1. calcium chloride (Fm3̄m): r²SCAN+rVV10 total (electronic + ionic) dielectric constant 8.8 [experiment: CaCl2 (deformed rutile, Pnnm): static permittivity 10.5]